Simulation summary

formula, symmetry, system, theory, remark, result
intermetallic LaSc2In3, P4/mmm, in the unit cell of LaY2In3, r2SCAN, -, density of states within about 0.2 eV of the Fermi energy 0.678 states/eV per atom
SnIn2S2Te2, R3m, -, HSE06, -, density of states within about 0.2 eV of the Fermi energy 0.225 states/eV per atom
Mo2GeSi3, C2, -, HSE06, -, density of states within about 0.2 eV of the Fermi energy 0.095 states/eV per atom
Al4AsS3, I4/mmm, -, rVV10, -, density of states within about 0.2 eV of the Fermi energy 0.332 states/eV per atom
intermetallic Rh4TiAl5, P4/mmm, in the unit cell of Rh4CuAl5, PBEsol, -, density of states within about 0.2 eV of the Fermi energy 0.307 states/eV per atom
BaGeAs, P-6m2, -, r2SCAN-L, doubtful, density of states within about 0.2 eV of the Fermi energy 0.439 states/eV per atom; Fermi velocity averaged over the Fermi surface 6.146 10⁵ m/s
yttrium nickel gold carbide Y2NiAuC, P4/mmm, -, r2SCAN+rVV10, -, density of states within about 0.2 eV of the Fermi energy 0.606 states/eV per atom
intermetallic Ta8Pd, I4/mmm, under 3 GPa, BLYP, -, density of states within about 0.2 eV of the Fermi energy 0.776 states/eV per atom
CrIrSe, Cmcm, -, HSE12, -, density of states within about 0.2 eV of the Fermi energy 0.214 states/eV per atom
LaSr2Ca3, P4/mmm, -, MS-PBEl, -, density of states within about 0.2 eV of the Fermi energy 1.349 states/eV per atom
strontium silver oxide Sr2AgO4, I4/mmm, -, LDA, -, density of states within about 0.2 eV of the Fermi energy 0.143 states/eV per atom; GH 64.65 GPa; Hill Young's modulus EH 165.6 GPa; c11 250.1 GPa; c12 45.74 GPa; c13 67.59 GPa
intermetallic W2Ru3Ag3, Amm2, -, SCAN+rVV10, -, density of states within about 0.2 eV of the Fermi energy 0.558 states/eV per atom
magnesium silver lead sulfide MgAg2PbS4, P-42m, -, AM05, -, density of states within about 0.2 eV of the Fermi energy 0.283 states/eV per atom
NbTi3Sb2P2, P3m1, uniaxial strain ε = +1.5% along [0001], WC, -, density of states within about 0.2 eV of the Fermi energy 0.445 states/eV per atom
LuCu2, Fd-3m, on the lattice of LuIr2, r2SCAN, -, density of states within about 0.2 eV of the Fermi energy 0.659 states/eV per atom; free-carrier plasma energy averaged over all directions 5.611 eV; ρ0λ averaged over transport directions 8.696 10⁻¹⁶ Ω m²
TiRh5, Cmmm, "+2% uniaxial strain along [001], other dimensions held", HISS, -, density of states within about 0.2 eV of the Fermi energy 0.579 states/eV per atom; elastic strain energy 7.095 meV/atom; axial stress under uniaxial loading (tensile positive) 8.128 GPa